Al3Os2 (I4/mmm), isolated 1.27 nm thick (101) slab, 21 atomic layers, symmetric Al termination, as-cut d_12 = 0.59 Å to the subsurface Al layer, T = 300 K, I ∥ [010] by RPBE on rescaled r2SCAN geometries (remark: not checked against measurements; functionals differ widely on its moments) => ballistic conductance per width G/W at -0.2 eV relative to the Fermi level 8.29 G₀/nm, ballistic conductance per width G/W at -0.1 eV relative to the Fermi level 8.61 G₀/nm, ballistic conductance per width G/W at +0.1 eV relative to the Fermi level 7.97 G₀/nm, ballistic conductance per width G/W at +0.2 eV relative to the Fermi level 6.48 G₀/nm
amorphous In-Ga-Zn oxide (In:Ga:Zn = 1:3:6), H atom (neighbours Zn at 1.56 Å (which has 3 O), Zn at 1.75 Å (2 O); nearest O at 2.81 and 2.85 Å) at an O vacancy holding one H (charge 0; as H on metal; the missing O was bonded to 1 Ga and 3 Zn; nearest metals Zn at 1.5 Å, Zn at 1.9 Å, Zn at 2.3 Å, Ga at 2.5 Å and In at 3.6 Å) by LAK on r2SCAN geometries (remark: not checked against measurements; a learned potential made the glass; it may ionize in a larger cell; this form is never the stable one in HSE06) => A_iso(¹H) 55.8 MHz, ¹H A-tensor principal value (smallest by absolute value) 51.3 MHz, second-strongest principal hyperfine coupling to the hydrogen-1 nucleus 52.0 MHz, strongest principal hyperfine coupling to the hydrogen-1 nucleus 64.2 MHz
amorphous In-Ga-Zn-O (In:Ga:Zn = 1:4:1), O atom (bonded to 2 Ga and 1 Zn; 2.59 Å from the defect) at an O vacancy (charge 0; the missing O was bonded to 3 Ga and 1 Zn; nearest metals Ga at 1.4 Å, Ga at 1.8 Å, Ga at 2.4 Å, Zn at 2.5 Å and Ga at 3.7 Å) by r2SCAN (remark: such values missed their lab check; a learned potential made the glass) => NQCC C_Q for ¹⁷O 5.95 MHz, EFG asymmetry parameter η 0.56
V2N (P-31m), point defect O_i, lowest-energy site, O coordinated by 6 V and 2 N by r2SCAN => d_min(O-V) 2.01 angstrom, d_min(O-N) 2.41 angstrom, shortest distance from O to any V site of the undistorted host lattice 1.96 angstrom
argutite (GeO2), (Al_Ge + Si_Ge) complex, charge -1, C2v symmetry, atom: the defect's Al, with 6 O as neighbours by r2SCAN => highest single-atom vibrational wavenumber with all other atoms frozen 508 1/cm, Einstein wavenumber along the intermediate principal axis (all other atoms fixed) 415 1/cm, single-atom vibrational frequency in the softest direction with all other atoms frozen 407 1/cm
adsorbate-free Pt(111) surface, ordered monolayer of the amine C4H11N (R-NH2 → RNH2*, R = butyl), 4.28 × 10¹⁴ molecules/cm², 2 per cell by rev-vdW-DF2 => total number of gauche linkages in the tails 0 per cell, mean number of surface anchoring bonds 1 per molecule, mean d(N_mol–Pt_surf) 2.16 angstrom
free-standing (111) slab of monoclinic (P21/c) HfO2 with 6 cation layers, bare film, 1 Hf replaced by Si per 49 Å², dopants one cation layer below the surface by one-shot HSE06 on r2SCAN+rVV10 orbitals and geometries (remark: the same calculation in r2SCAN+rVV10 missed its lab check) => silicon segregation energy ΔE_seg (zero at the film center, negative = more stable) -0.771 eV per Si
the aqueous equilibrium [Hg(C2H5NO2)(OH)]⁺ + C2H4NO2⁻ + H2O ⇌ [Hg(C2H4NO2)2(H2O)2], ligand, in any protonation state: glycinate by LC-ωPBE-D3(BJ)/SMD//B3LYP-D4 with no outer waters (remark: the same calculation in ωB97M-V/SMD missed its lab check; the method's mean absolute error on like measurements is 10.4 log units) => log K for binding at 25 °C 10.6
NbC (Fm-3m), point defect Li_Nb by RPBE on r2SCAN geometries (remark: not checked against measurements; the ideal crystal is unstable in this method; may not be converged with the cell's size) => Li impurity formation energy, referenced to bulk Li and bulk Nb 1.98 eV
Ga3AlP4 (P-43m), B on Ga's site, an ordered alloy by r2SCAN => B–P nearest-neighbour bond length for charge 0 2.06 angstrom, magnitude of the B displacement from its lattice site for defect charge 0 0.01 angstrom
ZrHfO4 (Pc), (Al_Hf + W_Hf) complex, polar orthorhombic phase, Hf and Zr in alternate (001) planes, charge -2, spin 3/2, about C1 symmetry, nucleus: Zr with 7 O at 2.05 to 2.29 Å, 3.42 Å from the atom with the most spin by PBEsol on HSE06 geometries (remark: hardly checked against measurements for such a metal; the isotropic part lacks core polarization) => anisotropic component (A∥ − A_iso)/2 of the ⁹¹Zr hyperfine tensor -0.35 MHz
reaction Co(acac)3* → Co(acac)2* + acac* on Co/Si-terminated CoSi(100) precovered with 2.6 CH3 per nm², 1.56 nm² cell, acac: acetylacetonate by harmonic transition-state theory on rev-vdW-DF2 (remark: this method missed its lab check on clean surfaces' barriers; the surface itself rearranges; DFT didn't follow the whole path; an earlier saddle may be higher; may be too fast, as any rise to the separated fragments isn't counted) => base-10 logarithm of the forward reaction rate constant in s⁻¹ at 200 °C 0.7, base-10 logarithm of the forward reaction rate constant in s⁻¹ at 300 °C 2.7, base-10 logarithm of the forward reaction rate constant in s⁻¹ at 400 °C 4.1
amorphous InGaZnO4, reaction Zn-O + H2 → Zn-H + H-O of one molecule with one Zn-O bond, at one 2.05 Å bond picked as typical, with the attacked Zn bonded to 5 O, and the leaving O to 2 In and 2 Zn at angles of 94°, 101° and 118° to the bond by transition-state theory on r2SCAN+rVV10 (remark: not checked against measurements; a learned potential made the glass; reducing the cations instead may be far more favourable; rough, as the saddle's unstable mode wasn't resolved; no tunnelling or back reaction) => pre-exponential factor including the ZPE term at 25 °C (log10 of the value in s⁻¹) 12.9, pre-exponential factor including the ZPE term at 400 °C (log10 of the value in s⁻¹) 12.8, pre-exponential factor including the ZPE term at 900 °C (log10 of the value in s⁻¹) 12.7
the reaction WOF* → WF* + O* on Si-terminated tetragonal WSi2(112) precovered with 9.6 F per nm², 1.24 nm² cell by harmonic transition-state theory on r2SCAN+rVV10//rev-vdW-DF2 (remark: the same calculation in rev-vdW-DF2 missed its lab check on clean surfaces' barriers; the surface itself rearranges; the layer rearranges into a higher form than its reference, and a lower one may exist; the barrier may be too high, as the path starts above the reactants' lowest state; may include a further rebuilding of the surface) => base-10 logarithm of the forward reaction rate constant in s⁻¹ at 200 °C -4.2, base-10 logarithm of the forward reaction rate constant in s⁻¹ at 300 °C -1.2, base-10 logarithm of the forward reaction rate constant in s⁻¹ at 400 °C 1.0
β-Ga2O3, (In_Ga + O_i) complex, charge -1, spin 1/2, on the Ga site with 6 O at a mean 2.00 Å, about C1 symmetry, nucleus: Ga with 6 O at 1.92 to 2.13 Å, 2.68 Å from the atom with the most spin by PBEsol on HSE06 geometries (remark: this charge is never the stable one) => ⁶⁹Ga quadrupole coupling constant 18.0 MHz, integrated spin magnetization in the atom's Voronoi volume -0.003 electrons
ZnSe, (Cl_Se + N_Se) complex, charge 0, atom: N with 4 Zn at 1.92 to 1.99 Å, part of the defect by HSE06 ΔSCF on r2SCAN geometries (remark: such values missed their lab check) => N 1s core-level binding energy shift relative to substitutional N on the Se site in charge state -1 0.44 eV
amorphous In-Ga-Zn-O (In:Ga:Zn = 3:1:1), Ga atom (bonded to 4 O; 2.57 Å from the defect) at interstitial H (charge +1; as a hydroxyl; nearest metals In at 2.5 Å, Ga at 2.6 Å, In at 2.7 Å, In at 2.7 Å and In at 2.7 Å) by HSE06 on r2SCAN geometries (remark: such values missed their lab check; a learned potential made the glass) => ⁷¹Ga C_Q -10.9 MHz
individual Sb atom on the (110) surface of Nb by transition-state theory on PBEsol with r2SCAN+rVV10's prefactor (remark: the same calculation in r2SCAN+rVV10 missed its lab check on barriers) => site-to-site jump frequency per path along the easiest direction at 25 °C 220000 s⁻¹, site-to-site jump frequency per path along the easiest direction at 100 °C 5.3e+06 s⁻¹, site-to-site jump frequency per path along the easiest direction at 250 °C 2e+08 s⁻¹, site-to-site jump frequency per path along the easiest direction at 400 °C 1.5e+09 s⁻¹
θ-Al2O3 (C2/m), Hf on Al's site next to interstitial H, charge +1, spin 1/2, on the Al site with 6 O at a mean 1.93 Å, about Cs symmetry, nucleus: Hf with 6 O at 2.02 to 2.22 Å and 1 H at 2.48 Å, part of the defect, 2.48 Å from the atom with the most spin by PBEsol on HSE06 geometries (remark: hardly checked against measurements for such a metal; this charge is never the stable one; the orbital term is left out, and may be large; the isotropic part lacks core polarization) => A_iso(¹⁷⁷Hf) 128 MHz, ¹⁷⁷Hf anisotropic hyperfine parameter b (A∥ = a + 2b) 7.84 MHz
SiH3SiH2 adsorbed on the Si-terminated TaSi2(10-12) surface pre-covered by 6.5 I nm⁻², lateral cell area: 1.53 nm² by RPBE//rev-vdW-DF2 (remark: the same calculation in rev-vdW-DF2 missed its lab check on clean surfaces; the surface itself rearranges; an adsorbed state may be short-lived; the search may have missed a lower arrangement of the layer; the clean surface was searched harder than the layer) => adsorption energy relative to that on the clean surface (positive = destabilized) 2.34 eV
amorphous HfO2 with 6.7 OH per nm², surface Hf atom (bonded to 6 O, and to O of the adsorbate; 3.3 Å below the adsorbate-free surface's top heavy atom) beside intact adsorbed tBuOH, coverage 0.84 per nm² by r2SCAN ΔSCF on r2SCAN+rVV10 geometries (remark: its lab check passed, but had no case like this; one small patch, and a learned potential made the glass; less sure for a transition metal in a compound) => XPS chemical shift of Hf 4f7/2 from the substrate component 0.29 eV, Hf 4f7/2 XPS shift due to initial-state effects, measured from the substrate's own peak 0.20 eV, final-state relaxation term in BE(Hf 4f7/2) − BE(substrate Hf 4f7/2) 0.09 eV
a-GaZnO (Ga:Zn = 1:1), Zn atom (bonded to 4 O; 3.92 Å from the defect) at an O vacancy holding one H (charge -1; as H on metal; the missing O was bonded to 1 Ga and 3 Zn; nearest metals Zn at 1.7 Å, Zn at 1.9 Å, Ga at 2.2 Å, Zn at 2.6 Å and Ga at 3.2 Å) by r2SCAN (remark: such values missed their lab check; a learned potential made the glass; metals trap two of the electrons) => ⁶⁷Zn quadrupolar coupling constant C_Q 28.8 MHz, EFG asymmetry parameter η 0.30
monoclinic (P21/c) ZrO2 with Y on 3.12% of the cation sites, Gd on 3.12% of the cation sites and compensating vacancies on 1.56% of the O sites, stress-free, one quasi-random Zr30YGdO63 cell by r2SCAN+rVV10 (remark: not checked against measurements) => energy above the polar orthorhombic phase (Pca2_1) -22.4 meV per formula unit
amorphous In-Ga-Zn-O (In:Ga:Zn = 2:1:2), In atom (neighbours O at 2.00, 2.06, 2.14, 2.19 and 2.33 Å; nearest metal Zn at 2.84 Å; 2.23 Å from the defect) at an O vacancy (charge +2; the missing O was bonded to 2 In and 1 Ga; nearest metals Ga at 2.0 Å, In at 2.2 Å, In at 2.5 Å, Ga at 3.3 Å and Zn at 3.6 Å) by LAK ΔSCF on r2SCAN geometries (remark: not checked against measurements; a learned potential made the glass; includes a lasting rearrangement of the glass; without the cell's charged background, about 0.2 eV higher per unit of positive charge) => ΔE_B(In 3d) with respect to the pristine-film In average 0.38 eV
bare W(110) slab, C atom (bonded to H and 2 C, and to W of the surface; one of 2 alike) of intact adsorbed benzotriazole, adsorption density 0.88 nm⁻² by PBEsol ΔSCF on r2SCAN+rVV10 geometries (remark: not checked against measurements) => core-level C 1s binding-energy shift (relative to C bonded to H and 2 C in gaseous benzotriazole, a mean over 2 such atoms, after adding the adsorbate-free surface's work function) -1.62 eV
alpha-cristobalite SiO2 (101) surface, single silanol coverage 4.9 /nm², reaction O-VO(OiPr)2* + H2O → O-VO(OH)(OiPr)* + iPrOH (co-reactant's ligand exchange; following O-H* + VO(OiPr)3 → O-VO(OiPr)2* + iPrOH; the grafted V is bonded to one O of the surface), lateral cell area of 1.63 nm² by RPBE//r2SCAN+rVV10 (remark: r2SCAN+rVV10 missed its lab check on barriers; the reference surface relaxed to a lower form) => activation energy with respect to the adsorbed reactant 1.13 eV, relative energy of the transition state (zero = separated reactants) 0.78 eV, backward barrier from the adsorbed products 0.89 eV, E_a,overall incl. desorption (largest energy increase from any state to a later one) 1.13 eV
monoclinic ZrO2 (P2_1/c), (C_O + Nb_Zr) complex, global-minimum configuration found for each charge state by r2SCAN (remark: not checked against measurements) => relaxation volume of the defect with charge -2, electron chemical potential at the VBM 7.1 Å3, trace of the relaxation volume tensor for q = -2, E_F at the CBM 6.9 Å3
Pca2₁ Hf0.75Zr0.25O2 with 3.12% Ge on the cation sites, σ = 0, Hf23Zr8GeO64 SQS (one configuration), homogeneous P reversal through Pbcm, O anions traversing the metal planes by r2SCAN+rVV10 => saddle-point volume per cation site 32.31 Å3, calculated band gap E_g (at the transition state) 4.2 eV
thermal ALD of CoSi2 on Co/Si-terminated CoSi2(110) using CoCl2(tmeda) followed by Si2H6, doses: 10 Pa for 2 s then 100 Pa for 10 s, with 5 s purges, tmeda: tetramethylethylenediamine by a mean-field microkinetic model on rev-vdW-DF2 (worse than guessing on published processes) (remark: this model missed its lab check; growth from the precursor alone may be false; the model has no sink for the precursor's carbon, so any that stays limits growth; some by-products' volatility is assumed; saturation is unsure, as dense layers rebuild the surface; self-limited growth, with solid C favoured) => net growth per cycle of cobalt at a deposition temperature of 200 °C 5.6 atoms/nm², net growth per cycle of silicon at a deposition temperature of 200 °C 11 atoms/nm²
Ir–acac bond scission in Ir(acac)(CO)2* yielding Ir(CO)2* + acac* on Ir(111) precovered by 11.2 Al per nm², 1.61 nm² cell, acac: acetylacetonate by optB88-vdW//rev-vdW-DF2 (remark: the same calculation in rev-vdW-DF2 missed its lab check on clean surfaces' barriers; the surface itself rearranges; a bond is so stretched that an adsorbate may be little more than its pieces; the layer rearranges into a higher form than its reference, and a lower one may exist; it may split as it lands; the search may have missed a lower arrangement of the layer; no saddle was found on the path) => maximum energy along the proposed reaction path, relative to the adsorbed reactant 0.06 eV
Ge, point defect Ta_Ge, at the measured lattice, charge -1, spin 1, about Td symmetry, nucleus: Ta with 4 Ge at 2.52 Å, part of the defect and with the most spin by HSE06 => integrated spin magnetization in the atom's Voronoi volume 1.444 electrons, s-projected spin magnetization within the atom's PAW sphere 0.252 electrons, site-projected net spin of p character (PAW sphere) -0.002 electrons, atomic d spin population ρ_d (PAW sphere) 1.098 electrons, f-projected spin magnetization within the atom's PAW sphere -0.001 electrons
(CH3)3CNH2 on the (110) surface of molybdenum precovered with 3.6 N(CH3)2 species per nm², lateral cell area: 1.12 nm² by rev-vdW-DF2 (remark: the layer rearranges into a higher form than its reference, and a lower one may exist) => net Bader charge of the adsorbate -0.02 e, ΔWF on adsorption -0.36 eV, highest unscaled harmonic adsorbate frequency ω_max 3345 1/cm